| Formula | Space group | System | Functional | Remark | Result |
|---|---|---|---|---|---|
| wurtzite AlN | P63mc | Sc on Al's site next to interstitial N, charge -3, atom: Sc with 5 N at 2.10 to 2.14 Å, part of the defect | r²SCAN ΔSCF | such values missed their lab check, which had only other elements | Sc 2p core-level binding energy shift relative to substitutional Sc on the Al site in charge state 0 -2.33 eV; initial-state term of ΔE_B(Sc 2p) (reference: Sc on the Al site, defect charge 0) -2.09 eV; final-state contribution to the Sc 2p core-level shift relative to Sc on the Al site in charge state 0 -0.24 eV |
| 4H-silicon carbide | - | O on the C site paired with Sc on the Si site (O_C–Sc_Si), 4H polytype, charge +1, on the C site with 4 Si at 1.88 to 1.90 Å and the Si site with 4 C at 1.88 to 1.89 Å, atom: Sc with 4 C at 2.09 to 2.93 Å and 1 O at 2.12 Å, part of the defect | r²SCAN ΔSCF | such values missed their lab check, which had only other elements | Sc 2p core-level binding energy shift relative to substitutional Sc on the Si site in charge state -1 1.58 eV; initial-state term of ΔE_B(Sc 2p) (reference: Sc on the Si site, defect charge -1) 1.63 eV; final-state contribution to the Sc 2p core-level shift relative to Sc on the Si site in charge state -1 -0.05 eV |
| cubic scandia | Ia-3, #206 | F on the O site paired with a vacant O site (F_O–Va_O), charge -1, atom: Sc with 4 O at 2.05 to 2.22 Å and 1 F at 2.55 Å, 2.0 Å from the defect | r²SCAN ΔSCF | such values missed their lab check, which had only other elements | Sc 2p BE shift referenced to the same crystallographic site in the pristine host -2.72 eV; Sc 2p BE shift referenced to the mean over Sc sites in the pristine host -2.74 eV; initial-state contribution to the Sc 2p core-level shift relative to the same site in the perfect crystal -1.09 eV; final-state term of the Sc 2p CLS (referenced to the equivalent site in the defect-free bulk) -1.63 eV |
| gallium nitride | - | Sc on the Ga site paired with a vacant Ga site (Sc_Ga–Va_Ga), charge -3, atom: Sc with 4 N at 1.93 to 2.18 Å, part of the defect | PBEsol ΔSCF on r²SCAN geometries | such values missed their lab check, which had only other elements | Sc 2p core-level binding energy shift relative to substitutional Sc on the Ga site in charge state 0 -1.57 eV |